According to r2SCAN, a CrB-type HfPt(001) slab (HfPt-terminated, with HfPt beneath) has a work function of 4.1 eV. At the r2SCAN level, a LiSr3IrO6(110) slab (#15) (O-terminated, with LiSr beneath) shows a work function of 3.7 eV. At the r2SCAN level, a NbMo7(101) slab (#123) (terminated by a half layer of Mo, with NbMo beneath) shows a work function of 3.8 eV. According to r2SCAN, the (110) surface of Sc2Fe3Si5 (P4/mnc) (ending in Fe over Si) has a work function of 4.0 eV. At the r2SCAN level, a Zr5Pb3Se(10-10) slab (#193) (ZrPbSe-terminated, with Zr beneath) shows a work function of 4.1 eV. At the r2SCAN level, a Mn3NiN antiperovskite(110) slab (terminated by a half layer of Mn, with MnNiN beneath) shows a work function of 3.6 eV. At the r2SCAN level, a EuCr2As2(103) slab (#139) (Cr-terminated, with As beneath) shows a work function of 3.9 eV. At the r2SCAN level, a GdRu2Al10(111) slab (#63) (terminated by 2 Al, with Al beneath) shows a work function of 4.4 eV. At the r2SCAN level, a Sr3Al2Si2(011) slab (#71) (terminated by a half layer of Sr, with Sr and Si beneath) shows a work function of 2.6 eV. At the r2SCAN level, a MgZn2-type ScRe2(0001) slab (Sc-terminated, with 3 Re beneath) shows a work function of 2.6 eV. At the r2SCAN level, a ZrNi4Zn(100) slab (#216) (Zn-terminated, with 2 Ni beneath) shows a work function of 4.7 eV. At the r2SCAN+rVV10 level, a Ba2CuAuSb2(0001) slab (#187) (terminated by a half layer of Ba, with AuSb beneath) shows a work function of 1.6 eV. At the r2SCAN level, an ErPdSn(10-10) slab (#189) (ErPdSn-terminated, with Sn beneath) shows a work function of 4.0 eV. At the r2SCAN level, a Mg9Si5(0001) slab (#176) (Si-terminated, with Mg3Si beneath) shows a work function of 3.5 eV. According to r2SCAN, an ε-Fe2N(11-21) slab (N-terminated, with 3 Fe beneath) has a work function of 4.6 eV. At the r2SCAN+rVV10 level, a BaPdSb2(010) slab (#63) (Sb-terminated, with Ba beneath) shows a work function of 4.6 eV. At the r2SCAN level, the (001) surface of La3Ag (P4/mmm) (ending in La over Ag) shows a work function of 3.1 eV. According to r2SCAN+rVV10, a Ge2Se3(01-15) slab (#166) (Se-terminated, with Ge2Se beneath) has a work function of 5.3 eV. At the r2SCAN level, the (011) surface of V3B4 (Immm) (ending in V over V and B) shows a work function of 4.0 eV. At the r2SCAN level, a TiGa2(101) slab (#141) (Ga-terminated, with Ga, Ga and Ti beneath) shows a work function of 4.4 eV. At the r2SCAN level, a WMo2(111) slab (#69) (terminated by a half layer of W, with Mo beneath) shows a work function of 4.3 eV. At the r2SCAN level, an YScAl2(100) slab (#123) (terminated by 2 Al, with YSc beneath) shows a work function of 3.9 eV. According to r2SCAN, the (111) surface of inverse Heusler Fe2CoSi (F-43m) (ending in Fe over Si) has a work function of 3.6 eV. At the r2SCAN level, a La2Au4SnBi(0001) slab (#164) (Au-terminated, with La beneath) shows a work function of 4.2 eV.